When the reaction F* + HfCl4 → Cl* + HfFCl3 at a full inhibitor layer of aniline (bound by aniline → aniline*; 3.3 per nm²) on amorphous HfO2 with 6.7 F per nm² (1.19 nm² cell, gas at 10 Pa) is calculated with transition-state theory on HSE06-D3(BJ)//r2SCAN+rVV10 (remark: not checked against measurements; from a constrained structure, not a true saddle; one patch of a glass that a learned potential made; the slab has a lower form; the top may be a constrained point on the way into the layer; with estimated vibrations), the log10 of the first-order rate constant for reaction of the adsorbed species, in s⁻¹, at 250 °C is 7.0, the log10 of the rate constant of the reverse reaction in s⁻¹ at 250 °C is 7.6 and the log10 of the reaction probability at 250 °C is -4.0.